[HSE06] silicon, Sb_Si-Zn_Si pair, charge 0, spin 1/2, about Cs symmetry, nucleus: Si with 4 Si at 2.36 to 2.37 Å, 3.81 Å from the atom with the most spin, mean of 2 alike (remark: probably depends on the cell's size; the isotropic part lacks core polarization): ²⁹Si A-tensor principal component of least magnitude = -6.08 MHz, median-magnitude eigenvalue of A(²⁹Si) = -6.63 MHz, silicon-29 hyperfine interaction along the principal axis of strongest coupling = -19.6 MHz